crystal, space group, case, theory, cell parameter a [Å], lattice parameter c [Å], ⟨d⟩ from the doped site to its 8 NNs [Å], volume change per atom [%]
Mo4Nb, I4/m, "Ta substitutional on Nb, 1 in every 5 substituted", DFT-r2SCAN, 7.111, 3.174, 2.772, 0.023